Within HSE06, SrBrCl in #216 (remark: doubtful: it includes the strain energy of another functional's geometry) is found to have an energy relative to the composition-weighted average of SrCl2 and SrBr2 in their Fm-3m forms of 17.19 meV atom⁻¹. Within HSE06, ordered SrBr0.5Cl1.5 in #115 (remark: doubtful: it includes the strain energy of another functional's geometry) is found to have an energy relative to the composition-weighted average of SrCl2 and SrBr2 in their Fm-3m forms of 12.10 meV atom⁻¹.